When Cr3Cu2SbS8 in R-3m, #166 is calculated with r2SCAN, the enthalpy of formation is -0.77 eV atom⁻¹.